Simulation summary

Pca2_1 ZrO2 (111) slab in vacuum (8 cation layers), c-axis polarization, per 46 Å² cell: 1 extra F⁻ on the positive side, 1 F in place of O on the negative side; r2SCAN+rVV10 (remark: not checked against measurements; the k-mesh can miss a band edge); electron affinity (from the bulk band edge, polarization's positive face): 3.03 eV; electron affinity (from the bulk band edge, polarization's negative face): 2.73 eV
(11-20)-cut slab of B4 (wurtzite, P63mc) GaN with 11 cationic layers and vacuum on both sides, zero adsorbate coverage; one-shot HSE06 on r2SCAN+rVV10 orbitals and geometries (remark: not checked against measurements; the k-mesh can miss a band edge); electron affinity (from the bulk band edge, mean of both faces): 3.48 eV
a free-standing (001) film of 2 cation layers cut from tetragonal (P42/nmc) HfO2, indexed on a 3.6 × 3.6 × 5.2 Å cell, in-plane lattice relaxed, with areas as cut, bare, held to its symmetry; one-shot HSE06 on r2SCAN+rVV10 orbitals and geometries (remark: not checked against measurements; keeps its phase only while its symmetry is held; the k-mesh can miss a band edge); electron affinity (from the bulk band edge, mean of both faces): 2.46 eV
Pca2_1 Hf0.5Zr0.5O2 (111) slab in vacuum (5 cation layers), c-axis polarization, alternating hafnium and zirconium planes, HCl uptake of 1 per 45 Å² per side; r2SCAN+rVV10 (remark: not checked against measurements; sensitive to the arrangement of H; the k-mesh can miss a band edge); electron affinity (from the bulk band edge, polarization's positive face): 2.88 eV; electron affinity (from the bulk band edge, polarization's negative face): 4.48 eV
self-standing TiO2(100) film of 6 cationic layers derived from the bulk brookite structure, indices based on a 9.2 × 5.4 × 5.1 Å unit cell, -2% in-plane biaxial strain, no adsorbates; HSE06 on r2SCAN+rVV10 geometries (remark: not checked against measurements; the k-mesh can miss a band edge); electron affinity (from the bulk band edge, mean of both faces): 4.78 eV